Simulation summary

Compound	Symmetry	Functional	Remark	Isotropic aggregate V_S [km/s]	Elastic Debye temperature θ_D [K]
Cu1 Li2 S4 Sb1	Pc	PET-OMAD-S (machine-learned potential)	-	2.143	260.9
La4 Mn2 Ni5 Pt1 Si8	I-42m	SevenNet-l3i5 (machine-learned potential)	-	2.462	322.3
Cd5 Hg1 S5 Se1	Pm	PET-OMAD-S (machine-learned potential)	-	1.707	195.1
Ir2 N1 P3	P21	SevenNet-l3i5 (machine-learned potential)	doubtful: it relaxed to a cell whose proportions differ from the given one's by over 8%	2.458	336.9